Computed values

With rVV10, we obtain for C18H10F3NO6S4 (P-1) a longest center-to-vertex distance in the O coordination polyhedron of 1.467 Å.